First-principles data

crystal, space group, theory, formation enthalpy [eV atom⁻¹]
CoNiCu4, P3m1, PBEsol, 0.0
orthorhombic LaIrGe2, Cmcm, r²SCAN, -0.9